DFT results

We ran DFT-r2SCAN on Ni2Pt3 (P-1) and found that its net moment is 0.6 μB per atom.
We ran DFT-r2SCAN on CsLaRu4As4 (P4/mmm) and found that its net moment is 0.0 μB per atom.
We ran DFT-PBEsol on Ba5Sc2Nb14O23F2 (I4/mmm) and found that its net moment is 0.0 μB per atom.
We ran DFT-r2SCAN on SrNiO2 (Pnma) and found that its net moment is 0.0 μB per atom.
When SrNd2Ga2O7 (Cmcm) is calculated with DFT-r2SCAN (remark: 4f moments left out), the net moment is 0.0 μB per atom.
When LaSiO3 (P21/c) is calculated with DFT-r2SCAN, the net moment is 0.0 μB per atom.
We ran DFT-r2SCAN on VRu2Ir2 (C2/c) and found that its net moment is 0.0 μB per atom.
We ran DFT-r2SCAN on MgHgAs4 (F222) and found that its net moment is 0.0 μB per atom.